First-principles data

Formula, Space group, System, Functional, Remark, Ionization potential (IP) [eV]
r-BN, R3m, "sheet, 2 layers", vdW-DF-C09, doubtful, 5.89